Computed values

HSE06 predicts that NaSmTe2 (space group R-3m) has a largest on-site spin moment of 5.019 Bohr magnetons.
LDA predicts that CoPd2InSb (space group P-6m2) (remark: doubtful) has a largest on-site spin moment of 0.101 Bohr magnetons.
r2SCAN0 predicts that MgMnMo2O8 (space group P-1) (superlattice, 2/2 stacking) (remark: not the ground state) has a largest on-site spin moment of 4.536 Bohr magnetons.
TASK predicts that RbNdS2 (space group R-3m) has a largest on-site spin moment of 2.990 Bohr magnetons.
PBEsol+SOC predicts that Hf2Ti2Fe3Ir (space group P4mm) (superlattice, 2/2 stacking) has a largest on-site spin moment of 0.546 Bohr magnetons and a largest single-atom μ_orb (magnitude) of 0.010 Bohr magnetons.
PBEsol predicts that Fe3Ni3C2 (space group P312) (superlattice, 2/2 stacking) (remark: doubtful: the differences between the cells may be largely numerical noise or rounding) has a largest on-site spin moment of 1.833 Bohr magnetons.
r²SCAN gives CaMnO2 (space group P4/mmm) (1 + 1 superlattice) (remark: not the ground state) a largest on-site spin moment of 4.550 Bohr magnetons.
HSE06 gives CrWMn2O8 (space group C2/m) (2 + 2 superlattice) a largest on-site spin moment of 4.572 Bohr magnetons.
HSE03 gives a freestanding sheet of NpO2F2 a largest on-site spin moment of 1.121 Bohr magnetons.
HSE06 gives CoNi3Se2S2 (space group Cmm2) (superlattice, 1/1 stacking) (remark: doubtful) a largest on-site spin moment of 2.167 Bohr magnetons.
HSE06 predicts that BaSrCuO3 (space group Pmmn) (superlattice, 2/2 stacking) (remark: doubtful) has a largest on-site spin moment of 0.191 Bohr magnetons.
r²SCAN gives Cs2MnCdBr6 (space group P-6m2) (2 + 2 superlattice) (remark: not the ground state) a largest on-site spin moment of 4.604 Bohr magnetons.
HSE06+D3(BJ) predicts that ZrTaNbMoS8 (space group Pm) (2 + 2 superlattice) has a largest on-site spin moment of 0.511 Bohr magnetons.
HSE06 gives Ag2AlFeCl6I2 (space group P1) (superlattice, 2/2 stacking) a largest on-site spin moment of 3.965 Bohr magnetons.
r²SCAN gives hexagonal Gd2O3 (space group P-3m1) a largest on-site spin moment of 6.752 Bohr magnetons.
r²SCAN gives NaCuMnTeSe (space group P3m1) (superlattice, 2/2 stacking) a largest on-site spin moment of 4.346 Bohr magnetons.